LDA run on diamond cubic silicon finished: theoretical Eg = 0.44 eV [measured: band gap = 1.1 eV (crystalline)]
GFN1-xTB (tight binding) run on Mo2W2S4Se3Te (Pm), 1 + 1 superlattice (remark: doubtful: it relaxed to a cell whose proportions differ from the given one's by over 8%) finished: atomic volume = 18.1 Å3/atom
LDA run on tantalum disulfide (TaS2), sheet, double layer, 180° relative rotation, S facing a hollow of the other layer finished: electron work function = 6.10 eV
GGA-PBEsol run on ordered Mg0.5Cd0.5Te (P-4m2, tetragonal) finished: lattice constant a = 4.583 Å, cell length c = 6.437 Å, calculated density = 4.814 g/cc, average nearest-neighbor distance ⟨dNN⟩ = 2.793 Å, average distance between Mg and its 4 nearest neighbours = 2.786 Å